Calculations on gaseous Pt(CO)3(PMe3) (name: tricarbonyl(trimethylphosphine)platinum) with ωB97X-D3(BJ) yield a Hirshfeld charge on the Pt atom of 0.08 e, a Hirshfeld charge on each carbonyl ligand of -0.09 e and a Hirshfeld charge on the trimethylphosphine ligand of 0.19 e. With ωB97X-D3(BJ), we obtain for gaseous Pt(C2Me2)(CO)2 (name: (2-butyne)dicarbonylplatinum) a Hirshfeld charge on the Pt atom of 0.17 e, a Hirshfeld charge on the 2-butyne ligand of -0.12 e and a Hirshfeld charge on each carbonyl ligand of -0.03 e.